OH-terminated α-cristobalite SiO2(101) with 4.9 single Si-OH groups per nm², band of the Hf-N stretch of NH2 bonded to Hf (mixed with the motion of the slab's own bonds; one mode per cell) at the reacting site after the step O-HfCl3* + NH3 → O-HfCl2(NH2)* + HCl (earlier: HfCl4 binds at O-H and loses Cl as HCl), 1.6 nm² surface cell; r2SCAN+rVV10 (remark: not checked against measurements; the product may have lower forms; less sure, as it couples to atoms that were held); infrared intensity (per cell, field normal to the surface): 5.3 km/mol